Computed values

PBEsol predicts that orthorhombic ZrFe2OsB2 (Cmmm) has a mean Os–neighbor distance (4 nearest neighbors) of 2.188 angstrom.